According to r2SCAN, Hf2Pt3 (I4/mmm) has a bare Drude plasma energy of 4.88 eV, a minimum Drude plasma frequency over polarization directions of 4.13 eV, a ħω of the lowest plasmon of 12.70 eV, a solar absorptivity of the opaque material of 51 %, a visible light transmittance of a 10 nm film of 42 % and a spectral width of the hyperbolic regime of 0.00 eV.
According to r2SCAN, BaCa2Pd9 (R-3m, no. 166) has a bare Drude plasma energy of 2.89 eV, a minimum Drude plasma frequency over polarization directions of 2.16 eV, a ħω of the lowest plasmon of 8.59 eV, a −ε1/ε2 at 633 nm of 0.16, a solar absorptivity of the opaque material of 41 % and a visible light transmittance of a 10 nm film of 25 %.
At the r2SCAN level, HfGa3 (I4/mmm) shows a bare Drude plasma energy of 5.12 eV, a minimum Drude plasma frequency over polarization directions of 3.92 eV, a ħω of the lowest plasmon of 15.21 eV, a solar absorptivity of the opaque material of 39 %, a visible light transmittance of a 10 nm film of 11 % and a spectral width of the hyperbolic regime of 0.00 eV.
At the r2SCAN level, Sc3Pd4Si4 (Immm, no. 71) shows a bare Drude plasma energy of 3.06 eV, a minimum Drude plasma frequency over polarization directions of 2.39 eV, a ħω of the lowest plasmon of 17.24 eV, a solar absorptivity of the opaque material of 50 %, a visible light transmittance of a 10 nm film of 24 % and a spectral width of the hyperbolic regime of 0.00 eV.
At the r2SCAN level, Ba3SnSb2O9 (P-3m1) shows a bare Drude plasma energy of 2.53 eV, a minimum Drude plasma frequency over polarization directions of 2.45 eV, a ħω of the lowest plasmon of 1.80 eV, an onset of interband transitions of 0.32 eV, a transparency window width above the plasmon energy of 0.00 eV and a solar absorptivity of the opaque material of 61 %.
According to r2SCAN, AuRh2S4 (Fd-3m, no. 227) has a bare Drude plasma energy of 2.01 eV, a ħω of the lowest plasmon of 6.05 eV, a solar absorptivity of the opaque material of 59 %, a visible light transmittance of a 10 nm film of 30 % and a mean imaginary part of the interband dielectric function from 800 to 2500 nm of 5.9.
According to r2SCAN, MgRh2Sn (P4/mmm, no. 123) has a bare Drude plasma energy of 3.66 eV, a minimum Drude plasma frequency over polarization directions of 3.26 eV, a ħω of the lowest plasmon of 17.43 eV, a solar absorptivity of the opaque material of 45 %, a visible light transmittance of a 10 nm film of 26 % and a spectral width of the hyperbolic regime of 0.00 eV.
According to r2SCAN, Sc3Zr3IrTe2 (P-62m, no. 189) has a bare Drude plasma energy of 2.80 eV, a minimum Drude plasma frequency over polarization directions of 1.42 eV, a ħω of the lowest plasmon of 16.81 eV, a −ε1/ε2 at 633 nm of 0.03, a solar absorptivity of the opaque material of 44 % and a visible light transmittance of a 10 nm film of 24 %.
At the r2SCAN level, La3Y2Au3 (Immm, no. 71) shows a bare Drude plasma energy of 3.45 eV, a minimum Drude plasma frequency over polarization directions of 2.37 eV, a ħω of the lowest plasmon of 11.20 eV, a −ε1/ε2 at 633 nm of 0.18, a solar absorptivity of the opaque material of 39 % and a visible light transmittance of a 10 nm film of 26 %.
At the r2SCAN+U level, SrCoO3 (R-3m, no. 166) shows a bare Drude plasma energy of 3.58 eV, a ħω of the lowest plasmon of 3.72 eV, a transparency window width above the plasmon energy of 0.00 eV, a −ε1/ε2 at 633 nm of 0.40, a solar absorptivity of the opaque material of 49 % and a visible light transmittance of a 10 nm film of 51 %.
At the r2SCAN level, LaCo2Al9 (P6/mmm, no. 191) shows a bare Drude plasma energy of 2.12 eV, a ħω of the lowest plasmon of 15.07 eV, a −ε1/ε2 at 633 nm of 0.07, a solar absorptivity of the opaque material of 41 %, a visible light transmittance of a 10 nm film of 19 % and a spectral width of the hyperbolic regime of 0.00 eV.
At the r2SCAN level, LaNi4Zn2 (I4/mmm, no. 139) shows a bare Drude plasma energy of 3.79 eV, a minimum Drude plasma frequency over polarization directions of 2.86 eV, a ħω of the lowest plasmon of 13.32 eV, a −ε1/ε2 at 633 nm of 0.36, a solar absorptivity of the opaque material of 36 % and a visible light transmittance of a 10 nm film of 22 %.
At the r2SCAN+rVV10 level, PtRhTe6 (R-3, no. 148) shows a bare Drude plasma energy of 3.80 eV, a minimum Drude plasma frequency over polarization directions of 3.16 eV, a ħω of the lowest plasmon of 17.98 eV, a −ε1/ε2 at 633 nm of 0.00, a solar absorptivity of the opaque material of 37 % and a visible light transmittance of a 10 nm film of 15 %.
At the r2SCAN level, DyRhIn (P-62m, no. 189) shows a bare Drude plasma energy of 3.45 eV, a minimum Drude plasma frequency over polarization directions of 2.94 eV, a ħω of the lowest plasmon of 13.20 eV, a solar absorptivity of the opaque material of 40 %, a visible light transmittance of a 10 nm film of 28 % and a spectral width of the hyperbolic regime of 0.00 eV.
According to r2SCAN, Cu6Al (R-3, no. 148) has a bare Drude plasma energy of 8.05 eV, a ħω of the lowest plasmon of 14.23 eV, a −ε1/ε2 at 633 nm of 2.2, a solar absorptivity of the opaque material of 20 %, a visible light transmittance of a 10 nm film of 44 % and a spectral width of the hyperbolic regime of 0.00 eV.
At the r2SCAN level, Y2NiSn6 (Cmmm, no. 65) shows a bare Drude plasma energy of 4.46 eV, a minimum Drude plasma frequency over polarization directions of 2.50 eV, a ħω of the lowest plasmon of 14.07 eV, a −ε1/ε2 at 633 nm of 0.18, a solar absorptivity of the opaque material of 39 % and a visible light transmittance of a 10 nm film of 21 %.